{"formula": "Eu3Ni2In7", "sg": "Cmmm, No. 65", "xc": "PBE+U", "largest atomic spin magnetic moment [μ_B]": 6.750}